Computed values

Crystal & Symmetry & Functional & Result \\
\hline
GaGe$_{2}$Ni$_{8}$ & Immm & r2SCAN & volume per atom 11.6 A^3/atom \\
CaGe$_{4}$LaNi$_{2}$ & Amm2 & r2SCAN & (ρλ)_max (worst transport axis) 29.6 ×10⁻¹⁶ Ω m² \\